Calculated properties

α-cobalt metal, $\mathrm{S_{Co}}$
functional: RPBE
m$_{loc}$ (solute): 0.1 μ_B
change in total magnetic moment due to the defect: -1.7 μ_B